Calculated properties

We ran PET-MAD-S 1.6 (machine-learned potential) on the (0001) surface of Ca3WN3 [P63/m] (12.5 Å film) and found that its specific surface energy is 0.81 J m-2. We ran HISS+SOC on the (100) Y2Sb surface [P4/nmm] (4.4 Å thin film) (remark: doubtful: it includes the strain energy of another functional's geometry) and found that its specific surface energy is 0.97 J m-2. We ran SevenNet-l3i5 (machine-learned potential) on the (010) Ir2Ca3Ge4 surface [C2/m] (4.3 Å thin film) and found that its specific surface energy is 0.81 J m-2. When the (10-10) Al2Ti surface [P63/mmc] (4.4 Å thin film) is calculated with r²SCAN+rVV10, the specific surface energy is 1.79 J m-2. We ran PET-OMat-S (machine-learned potential) on the (001) AlCuTi2 surface [P21/m] (7.5 Å thin film) and found that its specific surface energy is 2.09 J m-2. When the (100) HfGeO4 surface [P-421m] (11.6 Å thin film) is calculated with rSCAN (remark: doubtful: it includes the strain energy of another functional's geometry), the specific surface energy is 1.31 J m-2. We ran PET-OMAD-S (machine-learned potential) on the (010) NbScP surface [Pnma] (3.5 Å thin film) and found that its specific surface energy is 1.92 J m-2. We ran HISS on the (110) surface of RuFe2Al3 [P4/mmm] (4.1 Å film) (remark: doubtful: it includes the strain energy of another functional's geometry) and found that its specific surface energy is 1.67 J m-2. We ran HSE on the (001) SrSeO4 surface [Cmcm] (11.3 Å thin film) and found that its specific surface energy is 0.31 J m-2. We ran PET-OMat-S (machine-learned potential) on the (010) surface of TiNbNi [Ima2] (6.1 Å film) and found that its specific surface energy is 2.11 J m-2. When the (11-20) In3Te2 surface [R-3m] (8.6 Å thin film) is calculated with PET-MAD-S 1.6 (machine-learned potential), the specific surface energy is 0.29 J m-2. When the (010) CoNb2Si2 surface [C2/m] (7.3 Å thin film) is calculated with HSE12s (remark: doubtful: it includes the strain energy of another functional's geometry), the specific surface energy is 3.06 J m-2. When the (100) AlZnAu2La surface [I-4m2] (8.4 Å thin film) is calculated with MS-PBEl (remark: doubtful: it includes the strain energy of another functional's geometry), the specific surface energy is 1.13 J m-2. When the (10-10) Cu2Pt surface [P-3m1] (9.2 Å thin film) is calculated with GGA-PBEsol, the specific surface energy is 1.99 J m-2. We ran HSE on the (100) FeB surface [Cmcm] (4.2 Å thin film) (remark: doubtful: it includes the strain energy of another functional's geometry) and found that its specific surface energy is 2.89 J m-2. We ran r²SCAN+D3(BJ)-ATM+SOC on the (11-20) ZnIrLa surface [P-6m2] (8.6 Å thin film) and found that its specific surface energy is 1.26 J m-2. We ran r²SCAN+SOC on the (010) InTi3N surface [C2/m] (6.2 Å thin film) (remark: doubtful: it includes the strain energy of another functional's geometry) and found that its specific surface energy is 1.73 J m-2. We ran GGA-PBEsol on the (0001) surface of Hf2CuZn6 [P-3m1] (11.1 Å film) and found that its specific surface energy is 1.35 J m-2. We ran MACE-MPA-0 (machine-learned potential) on the (11-20) AuNb4SiC2 surface [P-6m2] (7.9 Å thin film) and found that its specific surface energy is 2.06 J m-2. When the (100) Al2BP3 surface [Imm2] (7.2 Å thin film) is calculated with DFT-LDA (remark: doubtful: it includes the strain energy of another functional's geometry), the specific surface energy is 1.05 J m-2. When the (11-20) surface of SrNiAl2 [R-3m] (6.3 Å film) is calculated with MACE-MPA-0 (machine-learned potential), the specific surface energy is 1.00 J m-2. When the (010) surface of Mn2Ag2AlS6 [C2/m] (10.1 Å film) is calculated with HSE (remark: doubtful: it includes the strain energy of another functional's geometry), the specific surface energy is 0.26 J m-2. We ran GGA-PBEsol on the (111) Ir6Zr2B surface [Fm-3m] (4.6 Å thin film) and found that its specific surface energy is 2.66 J m-2. We ran r²SCAN+SOC on the (10-11) ThNa2As2 surface [P-3m1] (10.3 Å thin film) (remark: doubtful: it includes the strain energy of another functional's geometry) and found that its specific surface energy is 1.43 J m-2.